{"compound": "amorphous InGaZnO4", "system": "interstitial H (charge 0; as H on metal; nearest metals Zn at 1.7 Å, Zn at 1.7 Å, Ga at 3.1 Å, Ga at 3.2 Å and Zn at 3.4 Å)", "method": "HSE06 on r2SCAN geometries", "remark": "not checked against measurements; a learned potential made the glass; the structure isn't a minimum in HSE06; this form is never the stable one in HSE06", "overall ESR hyperfine broadening from In, Ga and H nuclei (standard deviation σ) [mT]": 11.4, "rms EPR linewidth ΔB_rms (whole pattern, In, Ga and H hyperfine structure, top-contributing nucleus left out) [mT]": 4.1, "spin PR (fraction of the ~170-atom supercell)": 0.064}
{"compound": "amorphous In-Ga-Zn oxide (In:Ga:Zn = 3:2:1)", "system": "O vacancy holding one H (charge 0; as H on metal; the missing O was bonded to 1 In, 2 Ga and 1 Zn; nearest metals In at 1.8 Å, Ga at 2.0 Å, Zn at 2.2 Å, Ga at 2.5 Å and Ga at 3.5 Å)", "method": "r²SCAN", "remark": "not checked against measurements; a learned potential made the glass; it may ionize in a larger cell; this form is never the stable one in HSE06", "overall ESR hyperfine broadening from In, Ga and H nuclei (standard deviation σ) [mT]": 141.4, "rms EPR linewidth ΔB_rms (whole pattern, In, Ga and H hyperfine structure, top-contributing nucleus left out) [mT]": 50.4, "spin PR (fraction of the ~170-atom supercell)": 0.054}
{"compound": "amorphous In-Zn oxide (In:Zn = 1:2)", "system": "O vacancy (charge +1; the missing O was bonded to 3 Zn; nearest metals Zn at 1.7 Å, Zn at 1.8 Å, Zn at 2.1 Å, Zn at 2.9 Å and Zn at 3.2 Å)", "method": "r²SCAN", "remark": "not checked against measurements; a learned potential made the glass; it may ionize in a larger cell; this form is never the stable one in HSE06", "overall ESR hyperfine broadening from In, Ga and H nuclei (standard deviation σ) [mT]": 16.0, "rms EPR linewidth ΔB_rms (whole pattern, In, Ga and H hyperfine structure, top-contributing nucleus left out) [mT]": 12.3, "spin PR (fraction of the ~160-atom supercell)": 0.068}
{"compound": "a-InGaZnO (In:Ga:Zn = 1:3:6)", "system": "O vacancy (charge +1; the missing O was bonded to 2 Ga and 1 Zn; nearest metals Ga at 1.1 Å, Ga at 2.1 Å, Zn at 2.4 Å, Zn at 3.1 Å and Zn at 3.6 Å)", "method": "LAK on r2SCAN geometries", "remark": "not checked against measurements; a learned potential made the glass; this form is never the stable one in HSE06", "overall ESR hyperfine broadening from In, Ga and H nuclei (standard deviation σ) [mT]": 46.9, "rms EPR linewidth ΔB_rms (whole pattern, In, Ga and H hyperfine structure, top-contributing nucleus left out) [mT]": 28.4, "spin PR (fraction of the ~150-atom supercell)": 0.053}